First-principles data

A neutral Ga-on-N antisite defect (GaN) in cubic Sc3GaN (space group #221) (35-atom host supercell) was studied in r²SCAN, where its mean density of states in a window of roughly ±0.4 eV centred on EF equals 0.379 states/eV per atom.
A (11-20) slab of hexagonal SrPdSb (space group #194) (11.2 Å slab) was studied in BEEF-vdW, where its mean density of states in a window of roughly ±0.4 eV centred on EF equals 0.812 states/eV per atom.
Within DFT-LDA, Sn substituting for Bi in Sr4BiP2 (space group I-42d) (25% Sn) is found to have a mean density of states in a window of roughly ±0.4 eV centred on EF of 0.687 states/eV per atom.
Hf substituting for Sc (11-fold site) in Sc4Ir2Au (space group R-3m) (1 in 16) was studied in GGA-PBEsol, where its mean density of states in a window of roughly ±0.4 eV centred on EF equals 0.567 states/eV per atom.